Calculated properties

compound & symmetry & case & method & calculated VBM–CBM gap [eV] \\
\hline
C6H16I2N2Pd & C2/c & at 2 GPa & vdW-DF-cx & 1.6 \\
YSCl & Pmmn, #59 & - & MN15 & 5.4 \\
Y$_2$AlCo$_3$ & R$\bar{3}$m, #166 & - & PBEsol+DMFT & 0.0 \\
Hg2Mg2STe3 & Pmmm & - & PBEsol & 0.0 \\